[PBE] MgSiO3 [C2/m]: lattice constant a = 10.79 Å, lattice constant b = 2.829 Å, lattice constant c = 6.379 Å, density = 3.546 g/cm³, mean distance to the nearest neighbour = 1.787 Å, β of the conventional cell = 105.1 °; vs measured: MgSiO3 (enstatite, Pbca): density = 3.19 g/cm³ (initial density before shock)
[PBE] Nb6AsP5 [C2], W substituting for Nb (site 4 of 4), 1 in 30: substitution energy = 1.1 eV
[PBEsol] GaB2As3 [Cmc21], (110) surface, 10.7 Å film: mean distance to the nearest neighbour = 2.112 Å, distance between the film's outermost nuclei = 9.038 Å, shortest distance between two atoms = 1.996 Å
[rev-vdW-DF2] BaSr4 [R-3m]: density of states within about 0.2 eV of the Fermi level = 1.214 states/eV per atom
[PBEsol] NiCu3 [R-3m], (11-20) face, 6.2 Å thick: surface energy = 2.1 J/m²
[PW91] Hf2TiGeO8 [P2] (remark: doubtful: it includes the strain energy of another functional's geometry): energy of mixing from HfTiO4 and HfGeO4 in the P2/c structure = -4.298 meV/atom
[PET-OMAD-S (machine-learned potential)] CuSeS [Pca21], (100) face, 9.0 Å thick: surface energy = 0.2 J/m²
[LDA] InAlPSb [Pmm2], V_Sb[0], pure-element reservoirs, 32-atom supercell (remark: doubtful: it includes the strain energy of another functional's geometry): formation energy = 2.6 eV
[PBE] InSbTe3 [Cc], (010) face, 16.3 Å thick: electron affinity = 4.6 eV
[PBE] FeB-type TiB, (001) face, 9.1 Å thick: surface energy = 3.1 J/m²
[revPBE] rock-salt PbTe, (110) face, 7.0 Å thick: work function = 4.3 eV; vs measured: PbTe (cubic, Fm-3m): work function = 5 eV (298 K)
[LDA] Ag4SSe [Amm2], Bi_S, 1 of 4 replaced: computed gap between filled and empty levels = 0.000 eV
[r²SCAN+rVV10] Co [Fm-3m], (110) face, 3.7 Å thick (remark: doubtful: it includes the strain energy of another functional's geometry): surface energy = 3.0 J/m²; vs measured: Co (Fm-3m): mean surface energy = 1.95 J/m² (solid at melting point)
[PBEsol] scheelite-type HfGeO4, (001) face, 10.4 Å thick: mean distance to the nearest neighbour = 1.832 Å, distance between the film's outermost nuclei = 9.619 Å, shortest distance between two atoms = 1.778 Å
[PBE] InGaNAs [P3m1], (11-20) face, 7.5 Å thick: electron affinity = 4.4 eV
[PET-MAD-S 1.6+D3(BJ) (machine-learned potential)] InAl2BP4 [P3m1], (11-20) face, 7.5 Å thick: surface energy = 0.6 J/m²